formula & case & functional & remark & defect binding energy (positive if binding is favorable) relative to F_i placed 6.6 Å inside the Si, with the Fermi energy at the VBM of Si [eV] & Eb (relative to F_i at 6.6 Å depth in Si, EF = EV + Eg/2 of Si, positive if bound) [eV] & energy gained on trapping F from an interstitial site 6.6 Å deep in the Si with EF at the bottom of the Si conduction band [eV] \\
\hline
F at an O vacancy near the interface of HfO2/SiO2 on Si(001) (structural model 2) & 0.0 Å deep in Si, interface 1, top SiO2/Si(001) interface & HSE06 & one site in one model; not checked against measurements & 1.61 & 1.61 & 1.71 \\